Compound & System & Functional & Result \\
\hline
an isolated pair of neutral Ca and Xe atoms & lowest electronic state found & scalar-relativistic r2SCAN & excitation energy from the lowest to the next electron configuration found at 0.3 Å 0.80 eV; excitation energy from the lowest to the next electron configuration found at 0.45 Å 0.83 eV; excitation energy from the lowest to the next electron configuration found at 1 Å 0.08 eV; excitation energy from the lowest to the next electron configuration found at 1.1 Å 0.56 eV; excitation energy from the lowest to the next electron configuration found at 1.2 Å 0.12 eV; excitation energy from the lowest to the next electron configuration found at 1.3 Å 0.19 eV \\
pair of neutral H and Mg atoms in vacuum & lowest electronic state found & scalar-relativistic r2SCAN & excitation energy from the lowest to the next electron configuration found at 0.05 Å 0.17 eV; excitation energy from the lowest to the next electron configuration found at 0.07 Å 0.28 eV; excitation energy from the lowest to the next electron configuration found at 0.1 Å 0.44 eV; excitation energy from the lowest to the next electron configuration found at 0.125 Å 0.53 eV; excitation energy from the lowest to the next electron configuration found at 0.15 Å 0.57 eV; excitation energy from the lowest to the next electron configuration found at 0.2 Å 0.57 eV \\
isolated system of two neutral lanthanum atoms & lowest electronic state found & scalar-relativistic r2SCAN & excitation energy from the lowest to the next electron configuration found at 0.35 Å 0.12 eV; excitation energy from the lowest to the next electron configuration found at 0.4 Å 0.19 eV; excitation energy from the lowest to the next electron configuration found at 0.45 Å 0.23 eV; excitation energy from the lowest to the next electron configuration found at 0.5 Å 0.12 eV; excitation energy from the lowest to the next electron configuration found at 0.6 Å 0.56 eV; excitation energy from the lowest to the next electron configuration found at 0.8 Å 0.05 eV \\
pair of neutral Ta and Bi atoms in vacuum & lowest electronic state found & scalar-relativistic r2SCAN & excitation energy from the lowest to the next electron configuration found at 0.45 Å 0.18 eV; excitation energy from the lowest to the next electron configuration found at 1 Å 0.83 eV; excitation energy from the lowest to the next electron configuration found at 1.1 Å 0.02 eV; excitation energy from the lowest to the next electron configuration found at 1.2 Å 0.24 eV; excitation energy from the lowest to the next electron configuration found at 1.3 Å 0.05 eV; excitation energy from the lowest to the next electron configuration found at 1.4 Å 0.61 eV \\
an isolated pair of neutral Lu and Bi atoms & lowest electronic state found & scalar-relativistic r2SCAN & excitation energy from the lowest to the next electron configuration found at 2.4 Å 0.63 eV; excitation energy from the lowest to the next electron configuration found at 2.6 Å 0.20 eV \\
an isolated pair of neutral P and Pb atoms & lowest electronic state found & scalar-relativistic r2SCAN & excitation energy from the lowest to the next electron configuration found at 2 Å 0.68 eV; excitation energy from the lowest to the next electron configuration found at 2.2 Å 0.05 eV \\
an isolated pair of neutral Kr and Zr atoms & lowest electronic state found & scalar-relativistic r2SCAN & excitation energy from the lowest to the next electron configuration found at 2.8 Å 0.21 eV; excitation energy from the lowest to the next electron configuration found at 3 Å 0.17 eV \\
an isolated pair of neutral As and Zr atoms & lowest electronic state found & scalar-relativistic r2SCAN & excitation energy from the lowest to the next electron configuration found at 2.2 Å 0.34 eV \\
pair of neutral Tc and Sn atoms in vacuum & lowest electronic state found & scalar-relativistic r2SCAN & excitation energy from the lowest to the next electron configuration found at 0.35 Å 0.24 eV; excitation energy from the lowest to the next electron configuration found at 0.4 Å 0.07 eV; excitation energy from the lowest to the next electron configuration found at 0.45 Å 0.05 eV; excitation energy from the lowest to the next electron configuration found at 0.5 Å 0.40 eV; excitation energy from the lowest to the next electron configuration found at 1.1 Å 0.92 eV; excitation energy from the lowest to the next electron configuration found at 1.2 Å 0.89 eV \\
pair of neutral As and Br atoms in vacuum & lowest electronic state found & scalar-relativistic r2SCAN & excitation energy from the lowest to the next electron configuration found at 0.25 Å 0.04 eV; excitation energy from the lowest to the next electron configuration found at 0.5 Å 0.11 eV; excitation energy from the lowest to the next electron configuration found at 0.6 Å 0.66 eV \\
an isolated pair of neutral Fe and Lu atoms & lowest electronic state found & scalar-relativistic r2SCAN & excitation energy from the lowest to the next electron configuration found at 0.3 Å 0.42 eV; excitation energy from the lowest to the next electron configuration found at 0.35 Å 0.79 eV; excitation energy from the lowest to the next electron configuration found at 0.4 Å 0.58 eV; excitation energy from the lowest to the next electron configuration found at 0.45 Å 0.44 eV; excitation energy from the lowest to the next electron configuration found at 0.5 Å 0.22 eV; excitation energy from the lowest to the next electron configuration found at 0.6 Å 0.48 eV \\
pair of neutral He and Kr atoms in vacuum & lowest electronic state found & scalar-relativistic r2SCAN & excitation energy from the lowest to the next electron configuration found at 0.07 Å 0.72 eV; excitation energy from the lowest to the next electron configuration found at 0.1 Å 0.31 eV; excitation energy from the lowest to the next electron configuration found at 0.125 Å 0.16 eV; excitation energy from the lowest to the next electron configuration found at 0.15 Å 0.23 eV; excitation energy from the lowest to the next electron configuration found at 0.2 Å 0.41 eV; excitation energy from the lowest to the next electron configuration found at 0.25 Å 0.53 eV \\